We ran DFT (r2SCAN) on orthorhombic BiMoSbO$_6$ in Pca2$_1$ and found that its maximum longitudinal piezoelectric constant e$_{33}$ is 3.77 C m⁻², its maximum longitudinal piezoelectric coefficient d$_{33}$ is 68.7 pC/N, its maximum piezoelectric voltage constant g$_{33}$ is 146.3 mV m/N, its maximum shear-mode piezoelectric charge coefficient is 108.2 pC/N, its d$_h$ is 65.3 pC/N and its max. k_t² is 51.3 %. We ran DFT (r2SCAN) on monoclinic Na$_3$Sm$_2$(BO$_3$)$_3$ in Cm and found that its maximum longitudinal piezoelectric constant e$_{33}$ is 1.55 C m⁻², its maximum longitudinal piezoelectric coefficient d$_{33}$ is 24.4 pC/N, its maximum piezoelectric voltage constant g$_{33}$ is 98.2 mV m/N, its maximum shear-mode piezoelectric charge coefficient is 61.9 pC/N, its d$_h$ is 2.1 pC/N and its max. k_t² is 7.3 %. When Li5Ta5W3O24 in R3 is calculated with DFT (r2SCAN), the maximum longitudinal piezoelectric constant e$_{33}$ is 4.81 C m⁻², the maximum longitudinal piezoelectric coefficient d$_{33}$ is 29.2 pC/N, the maximum piezoelectric voltage constant g$_{33}$ is 58.9 mV m/N, the maximum shear-mode piezoelectric charge coefficient is 57.9 pC/N, the d$_h$ is 7.4 pC/N and the max. k_t² is 26.2 %. When monoclinic Li$_2$HgBr$_4$ (lithium mercury bromide) in Pc is calculated with DFT-PBEsol, the maximum longitudinal piezoelectric constant e$_{33}$ is 0.31 C m⁻², the maximum longitudinal piezoelectric coefficient d$_{33}$ is 22.2 pC/N, the maximum piezoelectric voltage constant g$_{33}$ is 305.8 mV m/N, the maximum shear-mode piezoelectric charge coefficient is 36.9 pC/N, the d$_h$ is 1.1 pC/N and the max. k_t² is 6.7 %. When monoclinic BaGeP$_2$S$_6$ in P2$_1$ is calculated with DFT (r2SCAN), the maximum longitudinal piezoelectric constant e$_{33}$ is 0.54 C m⁻², the maximum longitudinal piezoelectric coefficient d$_{33}$ is 17.4 pC/N, the maximum piezoelectric voltage constant g$_{33}$ is 142.8 mV m/N, the maximum shear-mode piezoelectric charge coefficient is 19.2 pC/N, the d$_h$ is 5.3 pC/N and the max. k_t² is 6.0 %. We ran DFT (r2SCAN) on orthorhombic K$_2$MoO$_3$F$_2$ in Pna2$_1$ and found that its maximum longitudinal piezoelectric constant e$_{33}$ is 0.94 C m⁻², its maximum longitudinal piezoelectric coefficient d$_{33}$ is 15.5 pC/N, its maximum piezoelectric voltage constant g$_{33}$ is 178.0 mV m/N, its maximum shear-mode piezoelectric charge coefficient is 19.7 pC/N, its d$_h$ is 10.3 pC/N and its max. k_t² is 14.6 %. We ran DFT (r2SCAN) on rhombohedral LiGeBr$_3$ in R3c and found that its maximum longitudinal piezoelectric constant e$_{33}$ is 0.61 C m⁻², its maximum longitudinal piezoelectric coefficient d$_{33}$ is 42.1 pC/N, its maximum piezoelectric voltage constant g$_{33}$ is 430.3 mV m/N, its maximum shear-mode piezoelectric charge coefficient is 71.5 pC/N, its d$_h$ is 45.0 pC/N and its max. k_t² is 24.0 %. We ran DFT (r2SCAN) on orthorhombic PbTeF$_6$ in Fdd2 and found that its maximum longitudinal piezoelectric constant e$_{33}$ is 0.54 C m⁻², its d$_h$ is 11.5 pC/N, its minimum principal piezoelectric strain coefficient for a field along the polar axis is -4.1 pC/N and its largest squared coupling factor of the thickness-shear mode is 1.6 %.